Simulation summary

Compound; Case; Theory; Remark; Transition-state energy relative to that on the clean surface, both referenced to the gas phase [eV]
conversion of surface-bound N2H4 to surface-bound NH2NH and one H adatom on Ru(10-15) with acac preadsorbed at an areal density of 1.8 nm⁻²; 1.69 nm² cell, acac: acetylacetonate; rev-vdW-DF2; "this method missed its lab check on clean surfaces' barriers; the clean surface's cell may differ in width"; -0.32